Computed values

When In substituting for Sn in chalcopyrite CdSnAs2 [I-42d] (1 in 8) is calculated with DFT-LDA, the calculated highest occupied to lowest unoccupied eigenvalue gap is 0.000 eV.

When a neutral gallium vacancy defect (Vac(Ga)) (site 3 of 3) in In2Ga3AsSb4 [Cm] (30-atom simulation cell) is calculated with HSEsol, the calculated highest occupied to lowest unoccupied eigenvalue gap is 0.000 eV, the M_tot per cell is 1 μB and the highest spin moment of any atom is 0.133 μB.

We ran r2SCAN+D3(BJ) on a neutral sulfur vacancy defect (Vac(S)) (site 3 of 4) in WMo2SnS8 [P-6m2] (48-atom simulation cell) and found that its calculated highest occupied to lowest unoccupied eigenvalue gap is 0.034 eV.

When a nickel-on-titanium substitution (Ni(Ti)) in cubic strontium titanium oxide [Pm-3m] (25% Ni doping) is calculated with GGA-PBEsol, the calculated highest occupied to lowest unoccupied eigenvalue gap is 0.399 eV.